rhombohedral B$_{4}$C (space group R$\bar{3}$m, rhombohedral) by HSE06 → calculated least direct gap 2.55 eV [observed: band gap 2.0 eV (icosahedral)]
V$_{6}$MnGa (space group P4/mmm, tetragonal) by r2SCAN → bulk modulus 140 GPa
Sc$_{7}$GeS$_{5}$ (space group Cmcm, orthorhombic) by r2SCAN → formation energy -1.8 eV per atom
Y$_{4}$Ir$_{2}$Cl (0001) (space group R$\bar{3}$m, rhombohedral) by RPBE (remark: on (0001), next to Ir and Y) → barrier to splitting adsorbed N2 in RPBE 1.11 eV, barrier to splitting gaseous N2 in RPBE 0.87 eV, energy of N2's fragments side by side in RPBE -0.87 eV, transition-state energy for splitting N2 in RPBE 0.872 eV
ZnIn$_{2}$SnP$_{4}$ (space group I$\bar{4}$2m, tetragonal) by HSE06+D3 → formation energy -0.3 eV per atom
half-Heusler TiPdSn (space group F-43m) by r2SCAN → volume 20 Å³ per atom
Ca$_{2}$Ga$_{2}$GeO$_{7}$ (space group P2$_{1}$, monoclinic) by the study of doping limits (r2SCAN, against HSE06's band edges) → n-type doping limit below the conduction-band bottom 1.20 eV
HgCd$_{2}$S$_{3}$ (space group Cc, monoclinic) by r2SCAN+rVV10 → energy of the cheapest swap of two unlike atoms 0.00 eV
Ti$_{2}$V$_{2}$C$_{3}$ (space group C2/m, monoclinic) by r2SCAN+rVV10 → net magnetic moment 0.0 μB per atom
Ga$_{2}$SiTe (space group I$\bar{4}$2d, tetragonal) by HSE06+D3 → calculated least direct gap 1.52 eV, calculated band gap with spin-orbit coupling 1.22 eV, density 4.92 g/cm³, energy above competing phases 37 meV/atom
TiMoTc (space group Cmcm) by r2SCAN+rVV10 → density 8.91 g/cm³, energy above competing phases -6 meV/atom, cohesive energy 6.27 eV/atom, states at Fermi level 0.44 per eV per atom
TiTa$_{5}$C$_{6}$ (space group C2/m, monoclinic) by r2SCAN → formation energy -0.8 eV per atom
Be$_{3}$N$_{2}$ (space group Ia$\bar{3}$, cubic) by r2SCAN+rVV10 → formation energy -1.3 eV per atom [observed: formation enthalpy -140.6 kcal/mol (α, cubic, 298 K)]
ZrFeP (space group Pnma, orthorhombic) by vdW-DF-cx → net magnetic moment 0.0 μB per atom
Li$_{8}$Mn$_{4}$O$_{11}$ (space group P1, triclinic) by HSE06 → calculated band gap 3.2 eV
LaPt3Ga2 (space group P6/mmm), (10-11) surface by r2SCAN → work function 4.2 eV
Ba$_{2}$PtSb$_{2}$ (space group C2/m, monoclinic) by r2SCAN+rVV10 → volume 33 Å³ per atom
La3Pt4Ga7 (space group C2/m), (001) surface by r2SCAN+rVV10 → work function 3.9 eV
Ag$_{8}$BAs$_{7}$Se$_{16}$ (space group P$\bar{1}$, triclinic) by r2SCANh → volume 23 Å³ per atom
Ti$_{2}$Ge (space group P6$_{3}$/mmc, hexagonal) by r2SCAN+rVV10 → density 6.01 g/cm³, energy above competing phases 59 meV/atom, cohesive energy 5.26 eV/atom, states at Fermi level 0.09 per eV per atom
Ag$_{16}$Hg$_{7}$RhGe$_{8}$S$_{32}$ (space group P1, triclinic) by r2SCAN → formation energy -0.3 eV per atom
Mo2Si (space group I4/mcm), interstitial C by r2SCAN → binding energy of one added C atom -2.05 eV, volume that one added C atom takes up 8.2 Å³, change of the cell's net moment with one C atom added 0.00 μB
GaSb-I by r2SCAN+rVV10, quasi-harmonic to first order → mean linear thermal expansion at 300 K by r2SCAN 6.4 10⁻⁶/K, mean linear thermal expansion from 300 to 1000 K by r2SCAN 6.7 10⁻⁶/K, mean Grüneisen parameter at 300 K by r2SCAN 0.76, thermal pressure coefficient at 300 K by r2SCAN 1.05 MPa/K [observed: linear thermal expansion coefficient 6.1 10⁻⁶/K (cubic, single crystal, 300 K), Grüneisen parameter 0.75 (high-temperature value, thermal expansion)]
ZnInGaO$_{4}$ (space group R3m, rhombohedral) by G0W0@r2SCAN (with r2SCAN's spin-orbit coupling added) → calculated least direct gap by G0W0 with spin-orbit coupling 3.46 eV, calculated excess of the least direct gap over the band gap by G0W0 with spin-orbit coupling 0.00 eV